DFT results

the cyclo-CH2CH2CH2CH2CHCH adsorption structure on Ru(10-11) was studied in rev-vdW-DF2, where its shortest bond from adsorbate C to surface Ru equals 2.15 Å, its shortest bond from adsorbate H to surface Ru equals 1.96 Å, its C-H bond length within the adsorbate equals 1.15 Å and its longest C-C bond length within the adsorbate equals 1.53 Å.